Simulation summary

HgSn3S2Te2 [#8] was studied in DFT-PBEsol, where its mean radius of the first coordination shell around the tin site equals 2.779 Å.
Within DFT (r2SCAN), ordered Sn2.5Ge0.5C2 [#8] is found to have a mean radius of the first coordination shell around the tin site of 2.222 Å.